monoclinic HfO$_2$ (P2$_1$/c), Ta interstitial (Ta$_{i}$), charge -2, spin 1/2, about C1 symmetry, nucleus: Hf with 7 O at 2.03 to 2.24 Å, 5.23 Å from the atom with the most spin / r²SCAN on HSE06 geometries (remark: hardly checked against measurements for such a metal; this charge is never the stable one; the orbital term is left out, and may be large; the isotropic part lacks core polarization) / isotropic hyperfine coupling constant of ¹⁷⁷Hf: 21.8 MHz / ¹⁷⁷Hf dipolar HFC A$_{dip}$ (A∥ = A$_{iso}$ + 2A_dip): 1.34 MHz